Computed values

We ran r²SCAN ΔSCF on the tin-oxygen pair (Sn_Ga–O_N) in GaN (charge 0, atom: Sn with 3 N at 2.14 Å and 1 O at 2.70 Å, part of the defect) (remark: such values missed their lab check, which had only other elements) and found that its Sn 3d BE shift referenced to the tin-on-gallium defect with charge +1 is -1.72 eV, its Sn 3d BE shift due to initial-state effects, relative to the Sn-on-Ga defect at q = +1 is -1.46 eV and its final-state contribution to the Sn 3d core-level shift relative to Sn on the Ga site in charge state +1 is -0.26 eV.
When a Ga atom (with a share of the trapped electrons; neighbours O at 1.81, 1.83 and 1.96 Å; nearest metal Ga at 2.60 Å; 1.56 Å from the defect) at an O vacancy (charge 0; the missing O was bonded to 2 Ga and 1 Zn; nearest metals Ga at 1.6 Å, Ga at 1.6 Å, Zn at 2.0 Å, Zn at 3.8 Å and In at 3.8 Å) in amorphous InGaZnO4 is calculated with HSE06 ΔSCF on r²SCAN geometries (remark: not checked against measurements; a learned potential made the glass), the Ga 2p chemical shift in binding energy, referenced to the average of all Ga sites in the defect-free film is -0.05 eV.